DFT results

| crystal | system | method | remark | solution energy (from the free gas, negative if bound) [eV] | zero-point correction to the solution energy [eV] |
|---|---|---|---|---|---|
| HfSiO4 (amorphous) | one triplet O2 molecule, lowest-energy site in one cell, centered 3.04 Å from the nearest atom of the pristine glass, shortest O–O contact 2.94 Å | r²SCAN+rVV10 | not checked against measurements; a learned potential made the glass; the search can miss sites where the gas takes an electron or reacts | -0.35 | 0.02 |
| amorphous HfAl2O5 | one H2O molecule, at one cell's lowest site, centred 2.26 Å from the nearest atom of the undisturbed glass, closest contact H to O 1.36 Å | r²SCAN+rVV10 | not checked against measurements; a learned potential made the glass; for the intact gas, which may also react with the glass | -0.56 | 0.08 |